{"compound": "Tl2RuBr2Cl4", "space_group": "C2/m", "method": "r2SCAN+rVV10", "magnetization M [μB/atom]": 0.0}
{"compound": "Co-Ni compound Co2Ni5", "space_group": "C2/c", "method": "DFT-r2SCAN", "magnetization M [μB/atom]": 1.1}
{"compound": "thallium uranium sulfide Tl2U3S8", "space_group": "C2/m", "method": "r2SCAN+rVV10", "magnetization M [μB/atom]": 0.2}
{"compound": "FeBO3", "space_group": "P6_3/mmc", "method": "r2SCAN+U", "magnetization M [μB/atom]": 0.0}
{"compound": "lithium vanadium oxide LiV4O10", "space_group": "P1", "method": "r2SCAN+U", "magnetization M [μB/atom]": 0.0}
{"compound": "yttrium gallium silicide Y6GaSi2", "space_group": "Immm", "method": "DFT-r2SCAN", "magnetization M [μB/atom]": 0.0}
{"compound": "lanthanum iridium silicide La4IrSi3", "space_group": "Pmm2", "method": "DFT-r2SCAN", "magnetization M [μB/atom]": 0.1}
{"compound": "Ti-Ta-Fe compound Ti5TaFe6", "space_group": "Cmmm", "method": "DFT-r2SCAN", "magnetization M [μB/atom]": 0.1}
{"compound": "lanthanum iron cobalt silicide La2FeCo3Si4", "space_group": "P-4m2", "method": "DFT-r2SCAN", "magnetization M [μB/atom]": 0.0}
{"compound": "cesium gadolinium niobium chloride CsGdNb6Cl18", "space_group": "R3", "method": "r2SCAN+rVV10", "magnetization M [μB/atom]": 0.3}
{"compound": "Na2NpHfN4", "space_group": "P2/m", "method": "DFT-r2SCAN", "magnetization M [μB/atom]": 0.0}
{"compound": "Ni-Rh-Cu-Zn compound NiRhCuZn", "space_group": "F-43m", "method": "DFT-r2SCAN", "magnetization M [μB/atom]": 0.2}
{"compound": "YMgZr2", "space_group": "P4mm", "method": "DFT-r2SCAN", "magnetization M [μB/atom]": 0.1}
{"compound": "gadolinium tantalum oxide GdTa3O9", "space_group": "P2_1/m", "method": "DFT-r2SCAN", "magnetization M [μB/atom]": 0.0}
{"compound": "Eu-Hg-Sn compound EuHgSn", "space_group": "P6_3mc", "method": "DFT-r2SCAN", "magnetization M [μB/atom]": 2.3}
{"compound": "MnCl2", "space_group": "P-3m1", "method": "r2SCAN+U+rVV10", "magnetization M [μB/atom]": 0.0}
{"compound": "bismuth nickel chromium oxide Bi2NiCrO6", "space_group": "P2_1/c", "method": "r2SCAN+U", "magnetization M [μB/atom]": 0.4}
{"compound": "La-Co-Cu compound La2CoCu", "space_group": "P2_1/m", "method": "DFT-r2SCAN", "magnetization M [μB/atom]": 0.0}
{"compound": "K5IrO6", "space_group": "C2/m", "method": "DFT-r2SCAN", "magnetization M [μB/atom]": 0.0}
{"compound": "Li4SnVO6", "space_group": "C2", "method": "r2SCAN+U", "magnetization M [μB/atom]": 0.1}
{"compound": "gadolinium ruthenium oxide GdRuO4", "space_group": "P-1", "method": "DFT-r2SCAN", "magnetization M [μB/atom]": 0.6}
{"compound": "gadolinium thorium arsenide GdThAs2", "space_group": "R-3m", "method": "r2SCAN+rVV10", "magnetization M [μB/atom]": 0.0}
{"compound": "LiMn(CO3)(SO4)", "space_group": "P2_1", "method": "r2SCAN+U", "magnetization M [μB/atom]": 0.0}
{"compound": "cesium potassium vanadium iodide Cs2KVI6", "space_group": "C2/m", "method": "r2SCAN+U+rVV10", "magnetization M [μB/atom]": 0.2}
{"compound": "protactinium iron boride PaFe3B", "space_group": "Pm-3m", "method": "DFT-r2SCAN", "magnetization M [μB/atom]": 0.4}
{"compound": "Fe2H2Br7", "space_group": "P1", "method": "r2SCAN+U+rVV10", "magnetization M [μB/atom]": 0.0}
{"compound": "Sc-Fe-In compound Sc4FeIn3", "space_group": "P4/mmm", "method": "DFT-r2SCAN", "magnetization M [μB/atom]": 0.0}
{"compound": "calcium manganese indium sulfide CaMnIn4S8", "space_group": "R3m", "method": "DFT-r2SCAN", "magnetization M [μB/atom]": 0.0}
{"compound": "magnesium cobalt manganese oxide Mg6CoMnO8", "space_group": "P4/mmm", "method": "r2SCAN+U", "magnetization M [μB/atom]": 0.0}
{"compound": "FeRh3Al4", "space_group": "P4/mmm", "method": "DFT-r2SCAN", "magnetization M [μB/atom]": 0.1}
{"compound": "NiICl", "space_group": "C2/m", "method": "r2SCAN+U+rVV10", "magnetization M [μB/atom]": 0.0}
{"compound": "Co-Zn-Ga compound Co2ZnGa", "space_group": "P4/mmm", "method": "DFT-r2SCAN", "magnetization M [μB/atom]": 0.0}